First-principles data

compound, symmetry, case, theory, result
Fe₂PtNi, P2/m, "+1.5% biaxial strain in the (001) plane, other dimensions held", PET-OMat-S (machine-learned potential), "energy relative to the unstrained cell 7.129 meV/atom; mean in-plane stress, positive in tension 5.804 GPa"
zirconium(III) chloride, P6₃/mcm, -1% biaxial strain in the (11-20) plane, PBE+D3(BJ), "energy relative to the unstrained cell 1.142 meV/atom; mean in-plane stress, positive in tension -0.650 GPa"
ordered Ta₀.₂₅Nb₀.₇₅N, P6̄m2, -1.5% uniaxial strain along [0001], PET-OMAD-S (machine-learned potential), "energy relative to the unstrained cell 4.866 meV/atom; uniaxial stress, positive in tension -9.683 GPa"
Fe₃Co₃PtNi₅, Pm, "+2.4% uniaxial strain along [001], other dimensions held", EAM (force field), "energy relative to the unstrained cell 4.780 meV/atom; uniaxial stress, positive in tension 5.434 GPa"